When rutile HfO2 [P42/mnm] (+0.8% biaxial strain in the (001) plane) is calculated with PBEsol, the electron effective mass is 0.71 m_0. When ilmenite-type zinc metastannate [R-3] ((0001) biaxial strain, ε = +3%) is calculated with PBEsol, the electron effective mass is 0.16 m_0.